formula & symmetry & case & method & remark & result \\
\hline
cubic Si$_4$Ge$_3$C & P-43m, No. 215 & neutral silicon on the germanium site, 32-atom cell & GFN1-xTB (tight binding) & - & density of states within about 0.4 eV of the Fermi level 0.165 states/eV per atom \\
monoclinic ordered Mg$_{0.25}$Zn$_{0.75}$O(010) slab & Cm, No. 8 & 8.2 Å film & rigid-ion Morse (force field) & - & surface energy 1.27 J/m2 \\
monoclinic ordered CdS$_{0.25}$Se$_{0.75}$ & Cm, No. 8 & neutral cadmium vacancy (site 1 of 4), 32-atom cell, from the pure elements & r2SCAN meta-GGA & doubtful: it includes the strain energy of another functional's geometry & formation energy 3.82 eV \\
monoclinic Ti$_3$Sn$_2$Sb$_2$(100) slab & C2/m, No. 12 & 13.1 Å film & GGA-PBEsol & - & work function 3.91 eV \\